| crystal | case | theory | remark | E_coads (both molecules before reaction, negative when bound) [eV] | energy of the separated products relative to the separated reactants [eV] | reaction energy ΔEr (free reactants to adsorbed products, desorption excluded) [eV] |
|---|---|---|---|---|---|---|
| β-Si3N4(0001) with 6.0 OH and 6.0 NH per nm² | etch step (*N)2(*NH)Si(OH) + HF(g) + HF(g) → (*N)(*NH)SiF(OH) + *NH + HF(g) (HF breaking the Si-N back bond (to *N), with a second HF as the proton's relay), 1.50 nm² cell | HSE06-D3(BJ)//r2SCAN+rVV10 with a CCSD(T) cluster correction | not checked against measurements; the surface is metastable, as it has a lower form | -0.98 | 0.06 | -0.43 |